| compound | space group | system | theory | remark | result |
|---|---|---|---|---|---|
| C | Fd-3m | Mg on C's site next to interstitial H, charge 0, spin 1/2, about Cs symmetry, nucleus: C with 3 C at 1.46 to 1.53 Å and 1 Mg at 1.80 Å, with the most spin, mean of 2 alike | DD-PBE0 on HSE06 geometries | - | isotropic HFCC for ¹³C 39.7 MHz; axial component b of the carbon-13 hyperfine tensor (A∥ = a + 2b) 38.1 MHz; local spin population from Voronoi analysis 0.305 electrons |
| 4H-CSi | - | (Mg_Si + N_C) complex, 4H polytype, charge 0, spin 1/2, on the hexagonal site of C and the quasi-cubic site of Si, about C1 symmetry, nucleus: C with 3 Si at 1.82 to 1.83 Å and 1 Mg at 2.08 Å, 3.4 Å from the atom with the most spin | r2SCAN on HSE06 geometries | in a test radical the isotropic part was over 25% off the all-electron value | isotropic HFCC for ¹³C 9.20 MHz; axial component b of the carbon-13 hyperfine tensor (A∥ = a + 2b) 5.22 MHz |